| formula | symmetry | case | method | result |
|---|---|---|---|---|
| Fe1 P1 S1 | P21/c, No. 14 | - | DFT-r2SCAN | εs 28.2 |
| ordered GaSb0.5P0.5 | P-4m2, No. 115 | - | r2SCAN+rVV10 and r2SCAN | average electronic permittivity εel 12.41 |
| B2 Ca1 Ge1 O6 | R-3, No. 148 | at 300 K | DFT-r2SCAN | κ_lat 13 W/(m·K); κL (isotopically pure) 13 W/(m·K); phonon thermal conductivity for a grain size of 100 nm 8.3 W/(m·K); lattice thermal diffusivity (D_lat) 5.2 mm²/s; volumetric specific heat at constant volume 2.53 MJ/(m³ K); heat-capacity-weighted anharmonic phonon linewidth as a percentage of frequency 1.1 |
| Ba1 Cd2 Ge2 | I4/mmm, No. 139 | - | DFT-r2SCAN | maximum phonon wavenumber 212 cm^-1; mean phonon frequency 104 cm^-1; Debye characteristic temperature from the first moment of the phonon spectrum 200 K; maximum phonon gap width Δω_max 33 cm^-1; ZPE 19.4 meV atom⁻¹; isochoric specific heat capacity (298 K) 0.240 kJ/(kg K) |
| Ga2 O8 Sb1 Ta1 | Cmmm, No. 65 | positive charge carriers (holes) | r2SCAN + SOC | maximum S²σ/τ at room temperature 5.2 ×10¹⁰ W/(m K² s); maximum S²σ/τ at 600 K 16 ×10¹⁰ W/(m K² s); maximum S²σ/τ at 900 K 29 ×10¹⁰ W/(m K² s) |
| Zr4Zn2O | C2/m | - | DFT-r2SCAN | plasma frequency ωp 3.6 eV; square root of the mean-square Fermi velocity 0.32 ×10⁶ m/s; spin-summed Fermi-level DOS 0.88 per eV per atom; EPC constant λ 0.81; transport electron-phonon coupling constant 0.98; energy below which phonons contribute 50% of the transport coupling constant λtr 15 meV |
| Al1 La1 Te2 | Pm, No. 6 | at 300 K | r2SCAN+rVV10 | frequency at which the normalised accumulated lattice thermal conductivity for 100 nm crystallites reaches 50% 63 cm^-1; frequency at which the normalised accumulated lattice thermal conductivity for 100 nm crystallites reaches 90% 118 cm^-1 |
| Sr3SF3 | R-3 | - | DFT-r2SCAN | root-mean-square displacement of Sr along one axis at 0 K 0.042 Å; root-mean-square displacement of S along one axis at 0 K 0.053 Å; root-mean-square displacement of F along one axis at 0 K 0.066 Å |
| Li2 Ni1 O8 W2 | P-1, No. 2 | - | r2SCAN+U and HSE06 | frequency of the strongest IR mode 801 cm^-1; absolute infrared intensity of the most intense band 1841 km/mol; total intensity of the IR-active modes 11211 km/mol; highest polar LO phonon frequency 969 cm^-1 |
| Ta2Ru3Sn2 | R3m | - | DFT-r2SCAN | maximum Pockels coefficient r_max 2.32 pm/V; maximum n³r 267 pm/V; largest electro-optic n³r normalised to the permittivity along the field 5.80 pm/V |
| O5 Si1 V1 Zn1 | P-1, No. 2 | - | r2SCAN+U | root-mean-square displacement of Zn along one axis at 298 K 0.097 Å; root-mean-square displacement of V along one axis at 298 K 0.065 Å; root-mean-square displacement of Si along one axis at 298 K 0.062 Å; root-mean-square displacement of O along one axis at 298 K 0.080 Å |
| Al1 F6 In1 Sn1 | Cm, No. 8 | - | r2SCAN+rVV10 and r2SCAN | position of the strongest Raman peak 65 cm^-1; area % of the strongest Raman peak 27; Raman scattering efficiency of the most intense mode 82 ×10⁻⁹ per cm per sr; combined scattering efficiency of all Raman-active modes 300 ×10⁻⁹ per cm per sr; average electronic permittivity εel 3.08 |
| tetragonal double perovskite Ba2HoTaO6 | - | at 300 K | DFT-r2SCAN | median mean free path (MFP) of heat-conducting phonons 2.3 nm; median speed of heat-carrying phonons 2.2 km/s; τ_median of heat-conducting phonons 1.1 ps |
| herzenbergite (SnS) | - | - | r2SCAN+rVV10 and r2SCAN | electron Fröhlich coupling constant 0.459; binding energy of the electron polaron 15 meV; m*_pol (electron) 0.26 m_e; hole Fröhlich coupling constant 0.624; binding energy E_pol of a hole polaron 21 meV; h⁺ polaron eff. mass 0.48 m_e |
| La1 O16 V4 Y3 | C222, No. 21 | - | DFT-r2SCAN | root-mean-square displacement of La along one axis at 298 K 0.070 Å; root-mean-square displacement of Y along one axis at 298 K 0.071 Å; root-mean-square displacement of V along one axis at 298 K 0.068 Å; root-mean-square displacement of O along one axis at 298 K 0.098 Å |
| Cr3 K1 Se3 | P63/m, No. 176 | at 600 K | DFT-r2SCAN | 50% thermal conductivity accumulation frequency 54 cm^-1; 90% thermal conductivity accumulation frequency 143 cm^-1 |